Q: What does r2SCAN give for a neutral Sr vacancy in SrPO3F (P21/c) (24-atom cell, from the pure elements)?
A: The formation enthalpy is 11.94 eV.